First-principles data

r²SCAN predicts that RuTi3C (space group P4/mmm) has a modulus of rigidity of 110 GPa and a tensile modulus of 280 GPa.
HSE06 gives Al2NiGeO6 (space group R3) a formation enthalpy of -2.4 eV/atom.